We ran r2SCAN+rVV10 on Sb2TeSe2 in R3m, #160 and found that its density is 6.05 g/cm3, its signed distance to the hull of all other phases (positive above) is 9 meV atom⁻¹ and its cohesive energy Ec is 2.93 eV per atom.

When InTi4N5 in P-31m, #162 is calculated with r²SCAN, the density is 5.54 g/cm3, the signed distance to the hull of all other phases (positive above) is 43 meV atom⁻¹, the cohesive energy Ec is 6.06 eV per atom and the total DOS at the Fermi energy is 0.25 per eV per atom.

We ran r²SCAN on MoNi20Zn2B6 in Imm2 and found that its density is 8.54 g/cm3, its signed distance to the hull of all other phases (positive above) is 31 meV atom⁻¹, its cohesive energy Ec is 5.01 eV per atom and its total DOS at the Fermi energy is 0.69 per eV per atom.

When YSnTe3 in R3m, #160 is calculated with r²SCAN, the density is 5.72 g/cm3, the cohesive energy Ec is 3.73 eV per atom and the total DOS at the Fermi energy is 0.597 per eV per atom.

When Li2Mg2O3 in R-3m, #166 is calculated with r²SCAN, the density is 3.04 g/cm3, the signed distance to the hull of all other phases (positive above) is 28 meV atom⁻¹ and the cohesive energy Ec is 4.68 eV per atom.

We ran r²SCAN on Pt2GaGe3 in Pn-3m, #224 and found that its density is 10.51 g/cm3, its signed distance to the hull of all other phases (positive above) is 19 meV atom⁻¹, its cohesive energy Ec is 4.70 eV per atom and its total DOS at the Fermi energy is 0.32 per eV per atom.

When RbBaBiF6 in Cc is calculated with r2SCAN+U, the density is 5.39 g/cm3 and the signed distance to the hull of all other phases (positive above) is 25 meV atom⁻¹.

When Ta3N5 (Cmcm) is measured, the density is 9.85 g/cm³. We ran PBEsol on orthorhombic Ta3N5 and found that its density is 10.04 g/cm3 and its signed distance to the hull of all other phases (positive above) is -3 meV atom⁻¹.

When HfTaGa6 in P4/mmm, #123 is calculated with r2SCAN+rVV10, the density is 10.11 g/cm3, the signed distance to the hull of all other phases (positive above) is -7 meV atom⁻¹, the cohesive energy Ec is 4.49 eV per atom and the total DOS at the Fermi energy is 0.15 per eV per atom.

We ran r²SCAN on La5Ni6MoN18 in Cm, #8 and found that its density is 4.88 g/cm3, its signed distance to the hull of all other phases (positive above) is 168 meV atom⁻¹, its cohesive energy Ec is 5.11 eV per atom and its total DOS at the Fermi energy is 0.38 per eV per atom.

When CuNiVO4 in P4122 is calculated with r2SCAN+U, the density is 5.49 g/cm3 and the signed distance to the hull of all other phases (positive above) is 39 meV atom⁻¹.

We ran r²SCAN on FeCoSb in I4/m, #87 and found that its density is 7.30 g/cm3, its signed distance to the hull of all other phases (positive above) is 327 meV atom⁻¹, its cohesive energy Ec is 3.82 eV per atom and its total DOS at the Fermi energy is 0.38 per eV per atom.

When CaTb2Al2GeTe8 in P21/m, #11 is calculated with r2SCAN+rVV10, the density is 5.28 g/cm3 and the signed distance to the hull of all other phases (positive above) is 31 meV atom⁻¹.

When Ti3Pd2C2 in R-3m, #166 is calculated with r²SCAN, the density is 7.14 g/cm3, the signed distance to the hull of all other phases (positive above) is 55 meV atom⁻¹, the cohesive energy Ec is 6.16 eV per atom and the total DOS at the Fermi energy is 0.40 per eV per atom.

We ran r²SCAN on NbRuGe in Pnma, #62 and found that its density is 9.54 g/cm3, its signed distance to the hull of all other phases (positive above) is 12 meV atom⁻¹, its cohesive energy Ec is 6.00 eV per atom and its total DOS at the Fermi energy is 0.73 per eV per atom.

We ran r²SCAN on Ba2LuZrHO5 in Pmc21, #26 and found that its density is 6.75 g/cm3, its signed distance to the hull of all other phases (positive above) is 1 meV atom⁻¹ and its cohesive energy Ec is 6.21 eV per atom.

We ran r²SCAN on DyRuSi2 in Immm, #71 and found that its density is 7.55 g/cm3, its signed distance to the hull of all other phases (positive above) is 138 meV atom⁻¹ and its total DOS at the Fermi energy is 0.51 per eV per atom.

Experiment gives HgAl2S4 (Fd-3m) a density of 4.68 g/cm³ (spinel, metastable high-pressure phase, X-ray density). When spinel HgAl2S4 is calculated with r2SCAN+rVV10, the density is 4.67 g/cm3, the signed distance to the hull of all other phases (positive above) is -17 meV atom⁻¹ and the cohesive energy Ec is 3.92 eV per atom.

We ran r2SCANh on CuMg12BS14 in P1 and found that its density is 2.27 g/cm3 and its signed distance to the hull of all other phases (positive above) is 78 meV atom⁻¹.

We ran r²SCAN on Sr2Ni3 in R-3m, #166 and found that its density is 4.66 g/cm3, its signed distance to the hull of all other phases (positive above) is -17 meV atom⁻¹, its cohesive energy Ec is 3.56 eV per atom and its total DOS at the Fermi energy is 0.65 per eV per atom.

When In2Ga2O3(AsO4)2 in P321, #150 is calculated with r2SCAN+rVV10, the density is 5.55 g/cm3, the signed distance to the hull of all other phases (positive above) is 184 meV atom⁻¹ and the cohesive energy Ec is 4.50 eV per atom.

We ran r2SCAN+rVV10 on Zr8Si9Te8 in P-4m2 and found that its density is 5.68 g/cm3, its cohesive energy Ec is 5.22 eV per atom and its total DOS at the Fermi energy is 0.313 per eV per atom.

When Ba2Cd3O5 in C2/m, #12 is calculated with r²SCAN, the density is 7.01 g/cm3, the signed distance to the hull of all other phases (positive above) is 10 meV atom⁻¹ and the cohesive energy Ec is 4.03 eV per atom.

We ran r²SCAN on BaCaTiO4 in P21/c, #14 and found that its density is 4.28 g/cm3, its signed distance to the hull of all other phases (positive above) is 68 meV atom⁻¹ and its cohesive energy Ec is 6.16 eV per atom.